[PBEsol] TiPt₂Cu (P4/mmm): D(E) averaged from about 0.2 eV below to about 0.2 eV above E_F = 0.383 states/eV per atom, Fermi velocity averaged over the Fermi surface = 5.057 10⁵ m/s, elastic stiffness coefficient c11 = 245.0 GPa, elastic stiffness coefficient c12 = 247.2 GPa, elastic stiffness coefficient c13 = 147.9 GPa, elastic stiffness coefficient c33 = 441.6 GPa
[r²SCAN+SOC] Li₂OsCl₆ (R-3): magnetic moment per atom = 0.2 Bohr magnetons per atom
[r2SCAN] Sr2PdAg, (110) film, about 13 Å thick, with Cu for the outermost Ag (remark: doubtful): D(E) averaged from about 0.2 eV below to about 0.2 eV above E_F = 0.517 states/eV per atom
[PBEsol] PtPd₃P (C2/m): D(E) averaged from about 0.2 eV below to about 0.2 eV above E_F = 0.442 states/eV per atom, Voigt–Reuss–Hill shear modulus = 62.80 GPa, E_VRH = 171.1 GPa, Poisson's ratio (Voigt–Reuss–Hill average) = 0.362, polycrystalline P-wave velocity = 4.867 km/s, polycrystalline transverse sound velocity = 2.264 km/s
[LDA] CuCr5Se8 (I-4m2), Co substituting for Cr (4-fold site), 1 in 10 (remark: doubtful: it includes the strain energy of another functional's geometry): substitution energy E_sub = 0.7 eV
[HSE06] RuRh2Pd (R-3m), (11-20) surface, 8.0 Å film: work function Φ = 4.4 eV
[r2SCAN] Sr₂FeNiO₆ (Fm-3m), neutral antisite Ni on the Fe sublattice, calculated in a cell of 40 atoms: D(E) averaged from about 0.4 eV below to about 0.4 eV above E_F = 0.554 states/eV per atom, maximum spin magnetic moment on a single atom = 2.898 μ_B
[HSE06] CuAl5, (110) film, about 9 Å thick ({111} on the underlying cubic axes), with Mg for the outermost Al: work function Φ = 3.7 eV